Calculated properties

Crystal & System & Theory & Remark & Ir 4f7/2 BE (vs. E_F, one-point calibration to experiment) [eV] & Ir 4f7/2 BE shift from the substrate signal [eV] \\
\hline
bare (111)-oriented iridium surface & surface Ir atom (bonded to 9 Ir, and to Cu of the adsorbate; level with the adsorbate-free surface's top heavy atom; one of 3 alike) beside the adsorbed product of the step Cu(acac)2 → Cu(acac)* + acac*, at a coverage of 0.98/nm² & PBEsol ΔSCF on r2SCAN+rVV10 geometries & its lab check passed, but had no case like this; the product may have lower forms & 60.38 & -0.43 \\